Calculated properties

[r2SCAN meta-GGA] non-crystalline In–Ga–Zn oxide with [In]:[Ga]:[Zn] = 1:3:6, Zn atom (bonded to 4 O at 1.93 to 2.02 Å) (the higher in coupling of 2 such), defect-free, melt-quenched sample 5 (remark: such values missed their lab check; a learned potential made the glass): nuclear quadrupole coupling constant C_Q of ⁶⁷Zn = 26.3 MHz, electric field gradient asymmetry parameter = 0.34
[HSE06 on r²SCAN geometries] amorphous GaZnO_x (Ga/Zn = 2/1), Zn atom (bonded to 4 O; 3.29 Å from the defect) at interstitial H (charge -1; as a hydroxyl; nearest metals Zn at 2.2 Å, Zn at 2.5 Å, Ga at 2.5 Å, Ga at 2.7 Å and Ga at 2.7 Å) (remark: such values missed their lab check; a learned potential made the glass; the structure isn't a minimum in HSE06; metals trap two of the electrons; includes a lasting rearrangement of the glass): nuclear quadrupole coupling constant C_Q of ⁶⁷Zn = 20.7 MHz
[HSE06 on r²SCAN geometries] amorphous InZnO_x (In/Zn = 1/5), Zn atom (bonded to 5 O at 1.99 to 2.14 Å), defect-free, melt-quenched sample 4 (remark: such values missed their lab check; a learned potential made the glass): nuclear quadrupole coupling constant C_Q of ⁶⁷Zn = -9.0 MHz
[r2SCAN meta-GGA] non-crystalline In–Ga–Zn oxide with [In]:[Ga]:[Zn] = 2:1:1, Zn atom (bonded to 4 O; 3.03 Å from the defect) at an O vacancy with one H 2.9 Å away (charge -1; as H on metal; the missing O was bonded to 2 In, 1 Ga and 1 Zn; the metals nearest to the vacant site are Ga at 1.6 Å, In at 1.9 Å, Zn at 2.3 Å, In at 2.3 Å and Zn at 3.0 Å) (remark: such values missed their lab check; a learned potential made the glass; it may ionize in a larger cell; metals trap two of the electrons, and in HSE06 such forms are almost never as stable as charge +1): nuclear quadrupole coupling constant C_Q of ⁶⁷Zn = 22.1 MHz, electric field gradient asymmetry parameter = 0.85